NbV3Rh4In2 (Amm2)
functional: HISS
energy relative to the composition-weighted average of V2Rh2In and Nb2Rh2In in their I4/mmm forms: 19.16 meV per atom